Calculated properties

We ran r²SCAN on Hg₂Pb₂AsP₂Sb [C2, monoclinic] and found that its calculated density is 7.439 g cm⁻³, its average nearest-neighbor distance is 2.634 Å, its lattice parameter a is 13.96 Å, its unit-cell edge length b is 6.160 Å, its unit-cell parameter c is 6.226 Å and its lattice angle β of the conventional cell is 116.4 °.

When the Ir-Pd-Pt compound Ir₄PdPt₃ [I4/mmm, tetragonal] is calculated with r²SCAN, the calculated density is 20.67 g cm⁻³, the average nearest-neighbor distance is 2.742 Å, the lattice parameter a is 5.516 Å, the unit-cell parameter c is 7.711 Å and the average Ir-site bond length (12 nearest neighbors) is 2.748 Å.

We ran r²SCAN on NaCl-type CaTe ((110) biaxial strain, ε = +4.5%) and found that its calculated density is 4.013 g cm⁻³, its average nearest-neighbor distance is 3.227 Å, its minimum first-shell distance around Te is 3.227 Å, its maximum first-shell Te–neighbour separation r_max is 3.338 Å and its ε_zz (z normal to the (110) plane) is -2.573 %. Experimentally, unstrained CaTe (B1, Fm-3m) has a density of 4.33 g/cm³.

When AlIn2Se2O2 [C2/m] is calculated with r²SCAN, the calculated density is 6.023 g cm⁻³, the average nearest-neighbor distance is 2.214 Å, the lattice parameter a is 10.40 Å, the unit-cell edge length b is 2.864 Å, the unit-cell parameter c is 8.743 Å and the lattice angle β of the conventional cell is 109.0 °.

We ran HSE06 on lanthanum gallium telluride (LaGaTe₂) [Pmc2₁, orthorhombic] and found that its calculated density is 6.560 g cm⁻³, its average nearest-neighbor distance is 2.882 Å, its lattice parameter a is 4.462 Å, its unit-cell edge length b is 6.259 Å, its unit-cell parameter c is 8.407 Å and its average Te nearest-neighbor distance is 2.793 Å.

When tin silicide (SnSi₇) [Pmm2, orthorhombic] is calculated with PBEsol, the calculated density is 3.038 g cm⁻³, the average nearest-neighbor distance is 2.377 Å, the lattice parameter a is 3.933 Å, the unit-cell edge length b is 7.879 Å, the unit-cell parameter c is 5.561 Å and the average Sn-site bond length (4 nearest neighbors) is 2.550 Å.

When Mg₂Zn₂SnSiO₈ [C2/m, monoclinic] is calculated with r²SCAN, the calculated density is 5.126 g cm⁻³, the average nearest-neighbor distance is 1.892 Å, the lattice parameter a is 10.27 Å, the unit-cell edge length b is 5.877 Å, the unit-cell parameter c is 5.966 Å and the lattice angle β of the conventional cell is 125.2 °.

We ran r²SCAN on Cs4KCuO2Te [P4/mmm] and found that its calculated density is 4.066 g cm⁻³, its average nearest-neighbor distance is 2.668 Å, its lattice parameter a is 6.030 Å, its unit-cell parameter c is 8.918 Å and its average Te-site bond length (12 nearest neighbors) is 4.002 Å.